compound & symmetry & functional & result \\
\hline
Zr$_{2}$IrGa$_{2}$ & P4/mnc, #128 & r2SCAN & Zr 4d orbital occupancy per atom 3.0; Zr 4d-band center vs. E$_{F}$ (occupied states) -2.27 eV; Ir 5d orbital occupancy per atom 7.9; Ir 5d-band center vs. E$_{F}$ (occupied states) -2.87 eV; Ga 4s orbital occupancy per atom 1.1; Ga 4s-band center vs. E$_{F}$ (occupied states) -7.18 eV \\
CsPrHgSe$_{3}$ & Cmcm, #63 & r2SCAN+rVV10 & Cs 5p orbital occupancy per atom 6.0; cesium 5p band centre (filled states only, valence band top at zero) -7.92 eV; Pr 5d orbital occupancy per atom 1.9; Hg 5d orbital occupancy per atom 9.9; mercury 5d band centre (filled states only, valence band top at zero) -6.57 eV; Se 4p orbital occupancy per atom 4.9 \\
TlEr$_{2}$Cu$_{3}$S$_{5}$ & Cmcm, #63 & r2SCAN & S 3p orbital occupancy per atom 4.8; sulfur 3p band centre (filled states only, valence band top at zero) -3.53 eV \\
MgHfPd$_{2}$Bi$_{2}$ & I-42d, #122 & r2SCAN & Bi 6p orbital occupancy per atom 3.9; Bi 6p-band center vs. E$_{F}$ (occupied states) -3.58 eV \\
ZnGa$_{2}$TeS$_{3}$ & P1, #1 & r2SCAN & Zn 3d orbital occupancy per atom 10; zinc 3d band centre (filled states only, valence band top at zero) -6.57 eV; Ga 4s orbital occupancy per atom 1.0; gallium 4s band centre (filled states only, valence band top at zero) -7.53 eV; Ga 4p orbital occupancy per atom 1.7; Te 5s orbital occupancy per atom 1.7 \\
Sr$_{2}$LaRh$_{9}$ & R-3m, #166 & r2SCAN & La 5d orbital occupancy per atom 2.1; La 5d-band center vs. E$_{F}$ (occupied states) -2.56 eV; La 4f orbital occupancy per atom 0.2; La 4f-band center vs. E$_{F}$ (occupied states) -1.70 eV; Rh 4d orbital occupancy per atom 8.3; Rh 4d-band center vs. E$_{F}$ (occupied states) -2.27 eV \\
Ti$_{2}$Fe$_{3}$Ir & P6$_{3}$/mmc, #194 & r2SCAN & Ti 3d orbital occupancy per atom 2.9; Ti 3d-band center vs. E$_{F}$ (occupied states) -2.14 eV; Fe 3d orbital occupancy per atom 6.7; Fe 3d-band center vs. E$_{F}$ (occupied states) -2.86 eV; Ir 5d orbital occupancy per atom 8.0; Ir 5d-band center vs. E$_{F}$ (occupied states) -3.88 eV \\
VGaAsO & P4/nmm, #129 & r2SCAN & V 3d orbital occupancy per atom 3.4; V 3d-band center vs. E$_{F}$ (occupied states) -2.27 eV; Ga 4s orbital occupancy per atom 1.1; Ga 4s-band center vs. E$_{F}$ (occupied states) -7.08 eV; Ga 4p orbital occupancy per atom 1.3; Ga 4p-band center vs. E$_{F}$ (occupied states) -4.36 eV \\
Ba$_{2}$AgIn$_{4}$Sn$_{3}$ & P-4m2, #115 & r2SCAN & In 5p orbital occupancy per atom 2.2; In 5p-band center vs. E$_{F}$ (occupied states) -3.21 eV; Sn 5s orbital occupancy per atom 1.4; Sn 5s-band center vs. E$_{F}$ (occupied states) -7.68 eV; Sn 5p orbital occupancy per atom 3.0; Sn 5p-band center vs. E$_{F}$ (occupied states) -3.07 eV \\
K$_{2}$ScCl$_{5}$ & Pnma, #62 & r2SCAN+rVV10 & K 3p orbital occupancy per atom 6.0; potassium 3p band centre (filled states only, valence band top at zero) -11.42 eV; Sc 3d orbital occupancy per atom 1.5; Cl 3p orbital occupancy per atom 5.6; chlorine 3p band centre (filled states only, valence band top at zero) -1.31 eV \\
Pd6Ga2Sb & P-62m & r2SCAN & Pd 4d orbital occupancy per atom 9.3; Pd 4d-band center vs. E$_{F}$ (occupied states) -2.87 eV; Ga 4s orbital occupancy per atom 1.2; Ga 4s-band center vs. E$_{F}$ (occupied states) -6.73 eV; Ga 4p orbital occupancy per atom 2.0; Ga 4p-band center vs. E$_{F}$ (occupied states) -3.36 eV \\
MgMnWO$_{6}$ & P4$_{2}$nm, #102 & r2SCAN+U & Mn 3d orbital occupancy per atom 4.7; manganese 3d band centre (filled states only, valence band top at zero) -4.34 eV; W 5d orbital occupancy per atom 2.9; tungsten 5d band centre (filled states only, valence band top at zero) -4.80 eV; O 2p orbital occupancy per atom 5.0; oxygen 2p band centre (filled states only, valence band top at zero) -3.06 eV \\
Na$_{2}$HP$_{3}$O$_{9}$ & P-1, #2 & r2SCAN & H 1s orbital occupancy per atom 0.4; hydrogen 1s band centre (filled states only, valence band top at zero) -7.97 eV; P 3p orbital occupancy per atom 1.2; phosphorus 3p band centre (filled states only, valence band top at zero) -5.51 eV; O 2p orbital occupancy per atom 5.0; oxygen 2p band centre (filled states only, valence band top at zero) -2.79 eV \\
Tl4CaBr6 & R-3c & r2SCAN+rVV10 & Tl 6s orbital occupancy per atom 2.0; thallium 6s band centre (filled states only, valence band top at zero) -3.62 eV; Tl 6p orbital occupancy per atom 0.8; Br 4p orbital occupancy per atom 5.5; bromine 4p band centre (filled states only, valence band top at zero) -1.68 eV \\
In$_{2}$SiTe$_{6}$ & C2/c, #15 & r2SCAN+rVV10 & Te 5p orbital occupancy per atom 4.2; tellurium 5p band centre (filled states only, valence band top at zero) -2.38 eV \\
TmNiGe$_{2}$ & Cmcm, #63 & r2SCAN & Ge 4p orbital occupancy per atom 2.9; Ge 4p-band center vs. E$_{F}$ (occupied states) -3.89 eV \\